Calculated properties

monoclinic Cr2ScNa3O6 (space group C2/m) by HSE06 hybrid DFT -> calculated E_gap 5.13 eV